First-principles data

1. V2Pd3 in I4/mmm, (101) surface, ending in Pd over V: DFT (r2SCAN) work function Φ 4.16 eV
2. TiNb₃O₆ in R3̄, no. 148: DFT (r2SCAN) formation energy per atom -2.79 eV atom⁻¹
3. MgSO4 in Cmcm, F on O's site, site 8f at 0 0.25 0.06: r2SCAN with HSE06 band edges (0/−) defect level above the top of the valence band 3.85 eV, (0/−) defect level below the bottom of the conduction band 3.94 eV
4. Ta₆SnSb in Pm3̄, no. 200, (110) slab, terminated by SnSb over 2 Ta: DFT (r2SCAN) work function Φ 4.48 eV
5. Gd2Zn(SO4)2(TeO3)2 in P-1, (001) surface, ending in half a plane of Zn over O: DFT (r2SCAN) vertical relaxation of surface zinc (negative towards the centre of the slab) -0.58 Å
6. Bi₁₀Mo₃O₂₄ in C2, no. 5, interstitial Bi: DD-RSH-CAM (remark: further charges may be stable) (5+/3+) defect level above the top of the valence band 0.88 eV, (5+/3+) defect level below the bottom of the conduction band 3.70 eV, (3+/+) defect level above the top of the valence band 2.85 eV, (3+/+) defect level below the bottom of the conduction band 1.73 eV, (+/−) defect level above the top of the valence band 3.17 eV, (+/−) defect level below the bottom of the conduction band 1.41 eV
7. LuVO₃ perovskite: r2SCAN+U mean atomic volume 10.9 Å³ per atom
8. double perovskite strontium magnesium tungstate in I4/m, no. 87, Nd on the Sr site: r2SCAN with HSE06 band edges (remark: further charges may be stable; 4f levels left out) (+/0) defect level above the top of the valence band 3.70 eV, (+/0) defect level below the bottom of the conduction band 0.76 eV
9. HfZrO4 in Pc, Sr on Hf's site next to Ta on Hf's site, an ordered alloy: hybrid DFT (HSE06) (remark: some electrons of Sr_Hf–Ta_Hf(-5) may be the host's own; Sr_Hf–Ta_Hf(-5) may not be converged) (3−/5−) defect level above the top of the valence band 5.40 eV, (3−/5−) defect level below the bottom of the conduction band 0.18 eV
10. gallium(III) phosphide, P-on-Ga antisite defect: r2SCAN with HSE06 band edges (2+/+) defect level above the top of the valence band 0.89 eV, (2+/+) defect level below the bottom of the conduction band 1.38 eV, (+/0) defect level above the top of the valence band 1.29 eV, (+/0) defect level below the bottom of the conduction band 0.97 eV, (0/−) defect level above the top of the valence band 1.83 eV, (0/−) defect level below the bottom of the conduction band 0.43 eV
11. AgCd₂InSe₄ in I4̄2m, no. 121, H interstitial: hybrid DFT (HSE06) (+/0) defect level above the top of the valence band 1.18 eV, (+/0) defect level below the bottom of the conduction band 0.01 eV
12. ZnAlAsS in R3m, no. 160, Al-on-Zn antisite defect, in the growth environment that most promotes this defect: r2SCAN with HSE06 band edges ΔE_f(q = +1) with the Fermi energy at the VBM -0.81 eV, ΔE_f(q = 0) with the Fermi energy at the VBM 1.43 eV, ΔE_f(q = -1) with the Fermi energy at the VBM 4.01 eV